First-principles data

With r²SCAN, we obtain for InSc₂AlO₆ (Cm, No. 8) an energy of formation of -3.10 eV per atom.

Calculations on a (110)-oriented Pd₇Al₃ surface (C2/m, No. 12) (7.7-Å-thick slab) with HSE (remark: doubtful: it includes the strain energy of another functional's geometry) yield a surface energy of 1.64 J/m².

With vdW-DF2, we obtain for Bi incorporated on the Mo sublattice (site 2 of 2) in Zn₃Mo₂O₉ (P2₁/m, No. 11) (on 1 of 4 sublattice sites) a net spin moment of the cell of 1 μB and a largest spin moment on one atom of 0.176 μB.

With r²SCAN, we obtain for CeO (Fm-3m) a volume of 15.3 Å³ per atom.

Calculations on SnPb₂TeO₄Br₂ (Amm2, No. 38) with rVV10 (remark: doubtful: it includes the strain energy of another functional's geometry) yield an energy of formation of -1.34 eV per atom.

Calculations on a 2D slab of HfSeH₂ (R3̄m, No. 166) (2-layer) with r2SCAN+rVV10 yield an electron affinity of 4.74 eV.

With r²SCAN, we obtain for As incorporated on the N sublattice in Zn₃WN₄ (I4̄2m, No. 121) (on 1 of 16 sublattice sites) a lattice constant a of 4.681 Å, a lattice constant c of 9.230 Å, a mean distance from the doped site to its 4 nearest neighbours of 2.331 Å and a change in volume per atom of 4.170 %.

Calculations on a neutral Y interstitial in YScSe2 (P4/mmm) (32-atom cell) with r²SCAN yield a largest shift of a host atom of 3.024 Å.

Calculations on Hf₂TiSnTe₂S₆ (Pm, No. 6) with r2SCAN+D3(BJ) yield an energy of formation of -1.26 eV per atom.

Calculations on Bi incorporated on the Al sublattice in tetragonal Pt₃Al (P4/mbm, No. 127) (on 1 of 8 sublattice sites) with HSE03 yield a density of states within about 0.4 eV of the Fermi level of 0.431 states/eV per atom.

Calculations on a (101̄0)-oriented Sc₄Zn₃Si surface (R3̄m, No. 166) (6.7-Å-thick slab) with r2SCAN+D3(BJ) yield a density of states within about 0.2 eV of the Fermi level of 0.792 states/eV per atom.

Calculations on Ti₅ReMo₂ (Pmm2, No. 25) with GGA-PBEsol yield a calculated band gap of 0.00 eV.